Computed values

We ran DFT (r2SCAN) on yttrium heptatantalate (P-6c2) and found that its D_calc is 8.29 g cm⁻³, its decomposition energy (negative if stable) is -4 meV atom⁻¹ and its crystal binding energy relative to isolated atoms is 7.41 eV/atom.
When Lu₅Te₇ (C2/m) is calculated with DFT (r2SCAN), the D_calc is 8.02 g cm⁻³, the crystal binding energy relative to isolated atoms is 4.59 eV/atom and the N(E_F) is 0.253 per eV per atom.
When Zn5Te4Se (Imm2) is calculated with r²SCAN+rVV10, the D_calc is 5.66 g cm⁻³, the decomposition energy (negative if stable) is 11 meV atom⁻¹ and the crystal binding energy relative to isolated atoms is 2.69 eV/atom.
When bismuthyl nitrate (Aem2) is calculated with r²SCAN+rVV10, the D_calc is 6.08 g cm⁻³, the decomposition energy (negative if stable) is 43 meV atom⁻¹ and the crystal binding energy relative to isolated atoms is 3.89 eV/atom. In the lab, BiO(NO3) (phase not stated) shows a density of 4.93 g/cm³ (298 K).
When WPb₂O₅ (C2/m) is calculated with DFT (r2SCAN), the D_calc is 7.98 g cm⁻³, the decomposition energy (negative if stable) is 5 meV atom⁻¹ and the crystal binding energy relative to isolated atoms is 5.35 eV/atom.
We ran r²SCAN+rVV10 on tetradymite (Bi₂Te₂S) and found that its D_calc is 7.34 g cm⁻³, its decomposition energy (negative if stable) is -11 meV atom⁻¹ and its crystal binding energy relative to isolated atoms is 2.98 eV/atom. Measurements on Bi2Te2S (R-3m) find a density of 7.5 g/cm³ (tetradymite, natural mineral).
When IrCa₄O₆ (R-3c) is calculated with DFT (r2SCAN), the D_calc is 5.32 g cm⁻³, the decomposition energy (negative if stable) is 30 meV atom⁻¹, the crystal binding energy relative to isolated atoms is 5.55 eV/atom and the N(E_F) is 0.07 per eV per atom.
When ZnPr₂BaO₅ (I4/mcm) is calculated with hybrid DFT (HSE06), the D_calc is 6.95 g cm⁻³ and the decomposition energy (negative if stable) is 4 meV atom⁻¹.
When CoHf₂As (P2₁/m) is calculated with DFT (r2SCAN), the D_calc is 11.91 g cm⁻³, the decomposition energy (negative if stable) is 23 meV atom⁻¹, the crystal binding energy relative to isolated atoms is 5.84 eV/atom and the N(E_F) is 0.51 per eV per atom.
We ran DFT (r2SCAN) on InMnNi₂ (Fm-3m) and found that its D_calc is 8.71 g cm⁻³, its decomposition energy (negative if stable) is 49 meV atom⁻¹, its crystal binding energy relative to isolated atoms is 3.94 eV/atom and its N(E_F) is 0.83 per eV per atom.
We ran DFT (r2SCAN) on potassium trimolybdate (C2/c) and found that its D_calc is 3.58 g cm⁻³, its decomposition energy (negative if stable) is 8 meV atom⁻¹ and its crystal binding energy relative to isolated atoms is 5.34 eV/atom. When it is measured, the density is 3.6 g/cm³ (single crystal, experimental density, direct density measurement).
When B₂C₁₈O₄F₁₂ (C2/c) is calculated with DFT (r2SCAN), the D_calc is 1.82 g cm⁻³, the decomposition energy (negative if stable) is 444 meV atom⁻¹ and the crystal binding energy relative to isolated atoms is 5.63 eV/atom.
We ran r²SCAN+rVV10 on Sn₂Ag₆Ca (R-3m) and found that its D_calc is 7.82 g cm⁻³, its crystal binding energy relative to isolated atoms is 3.12 eV/atom and its N(E_F) is 0.389 per eV per atom.
When Ca8Cr7SbF40 (P-1) is calculated with r²SCAN+U, the D_calc is 3.21 g cm⁻³ and the decomposition energy (negative if stable) is 33 meV atom⁻¹.
When AlYSe₃ (P2₁/c) is calculated with DFT (r2SCAN), the D_calc is 4.23 g cm⁻³, the decomposition energy (negative if stable) is 47 meV atom⁻¹ and the crystal binding energy relative to isolated atoms is 4.61 eV/atom.
We ran r²SCAN+rVV10 on AgAuSnTe3 (P21/m) and found that its D_calc is 8.39 g cm⁻³, its decomposition energy (negative if stable) is 69 meV atom⁻¹, its crystal binding energy relative to isolated atoms is 3.09 eV/atom and its N(E_F) is 0.42 per eV per atom.
We ran DFT (r2SCAN) on Pt₅LaGe₃ (Cmcm) and found that its D_calc is 13.36 g cm⁻³, its decomposition energy (negative if stable) is 44 meV atom⁻¹, its crystal binding energy relative to isolated atoms is 5.61 eV/atom and its N(E_F) is 0.34 per eV per atom.
We ran DFT (r2SCAN) on ErNiIn (P-62m) and found that its D_calc is 9.72 g cm⁻³, its decomposition energy (negative if stable) is 6 meV atom⁻¹ and its N(E_F) is 0.83 per eV per atom.
We ran DFT (r2SCAN) on Bi₂CrTi₄ (I4/mcm) and found that its D_calc is 7.77 g cm⁻³, its decomposition energy (negative if stable) is -12 meV atom⁻¹, its crystal binding energy relative to isolated atoms is 4.05 eV/atom and its N(E_F) is 0.25 per eV per atom.
We ran r²SCAN+rVV10 on HfGeS3 (Pnma) and found that its D_calc is 5.02 g cm⁻³, its decomposition energy (negative if stable) is 5 meV atom⁻¹ and its crystal binding energy relative to isolated atoms is 5.19 eV/atom.
We ran DFT (r2SCAN) on Tb₄PTe₃ (Cmmm) and found that its D_calc is 7.81 g cm⁻³, its decomposition energy (negative if stable) is 13 meV atom⁻¹ and its N(E_F) is 0.39 per eV per atom.
When Hg2As3Br (C2/c) is calculated with r²SCAN+rVV10, the D_calc is 7.68 g cm⁻³, the decomposition energy (negative if stable) is -33 meV atom⁻¹ and the crystal binding energy relative to isolated atoms is 2.22 eV/atom.
We ran r²SCAN+rVV10 on Hg₂Ca₃ (P4/mbm) and found that its D_calc is 5.85 g cm⁻³, its decomposition energy (negative if stable) is 2 meV atom⁻¹, its crystal binding energy relative to isolated atoms is 2.14 eV/atom and its N(E_F) is 0.72 per eV per atom.
When OsCd3In8Sn4As16 (I-4m2) is calculated with r²SCAN+rVV10, the D_calc is 5.84 g cm⁻³, the decomposition energy (negative if stable) is 86 meV atom⁻¹, the crystal binding energy relative to isolated atoms is 3.21 eV/atom and the N(E_F) is 0.13 per eV per atom.
When AgP (F-43m) is calculated with DFT (r2SCAN), the D_calc is 5.29 g cm⁻³, the crystal binding energy relative to isolated atoms is 2.51 eV/atom and the N(E_F) is 0.694 per eV per atom.
We ran DFT (r2SCAN) on double perovskite HoBa₂SbO₆ and found that its D_calc is 7.34 g cm⁻³ and its decomposition energy (negative if stable) is -115 meV atom⁻¹.
We ran r²SCAN+rVV10 on Cd2SeS (Pna21) and found that its D_calc is 5.23 g cm⁻³, its decomposition energy (negative if stable) is 2 meV atom⁻¹ and its crystal binding energy relative to isolated atoms is 2.85 eV/atom.
When CuCo₆Ti₅ (P-3m1) is calculated with DFT (r2SCAN), the D_calc is 7.10 g cm⁻³, the decomposition energy (negative if stable) is 24 meV atom⁻¹, the crystal binding energy relative to isolated atoms is 4.96 eV/atom and the N(E_F) is 0.48 per eV per atom.
When HoNiSb2 (P4/nmm) is calculated with DFT (r2SCAN), the D_calc is 8.87 g cm⁻³, the decomposition energy (negative if stable) is 66 meV atom⁻¹ and the N(E_F) is 0.53 per eV per atom.
When CsEuAsTe3 (P21/c) is calculated with r²SCAN+rVV10, the D_calc is 5.53 g cm⁻³, the decomposition energy (negative if stable) is 51 meV atom⁻¹ and the crystal binding energy relative to isolated atoms is 3.29 eV/atom.
When Sn₁₅Ni₁₆AsO₄₈ (R3) is calculated with r²SCAN+U, the D_calc is 6.65 g cm⁻³ and the decomposition energy (negative if stable) is 72 meV atom⁻¹.
We ran r²SCAN+rVV10 on Al₂Cu₂Te₃S (C2) and found that its D_calc is 5.04 g cm⁻³, its decomposition energy (negative if stable) is 33 meV atom⁻¹ and its crystal binding energy relative to isolated atoms is 3.79 eV/atom.